Calculations on an O atom (in C10H10LaO3; bonded to 2 O) of the adsorbed product of the step O-La(C5H5)2* + O3 → O-La(C5H5)(C5H5O3)* (earlier: LaCp3 binds at O-H and loses Cp as CpH) on silanol-terminated SiO2 (α-cristobalite, (101) face) with 4.9 single ≡Si–OH sites per nm² (surface concentration Γ = 0.61 nm⁻²) with r2SCAN+rVV10 (remark: the product may have lower forms) yield a minimum O–O bond length of 1.43 Å, a largest bonded O–O distance of 1.46 Å and a height above the topmost non-hydrogen atom of the adsorbate-free surface of 2.9 Å. Calculations on the reaction O-InMe2* + H2O → O-InMe(OH)* + CH4 (co-reactant's ligand exchange; following O-H* + InMe3 → O-InMe2* + CH4; the grafted In is bonded to one O and one OH of the surface) on hydroxylated m-HfO2(-111) with 2.3 terminal and 2.3 bridging OH per nm² (in-plane supercell area of 1.31 nm²) with r2SCAN+rVV10 yield a zero-point energy correction to the activation barrier from the adsorbed state of -0.11 eV, a zero-point energy correction to the transition-state energy relative to the separated reactants of 0.00 eV, a zero-point vibrational energy (ZPVE) correction to the adsorption energy prior to reaction of 0.11 eV and a zero-point vibrational energy (ZPVE) correction to the energy of reaction, from separated reactants to separated products of 0.07 eV.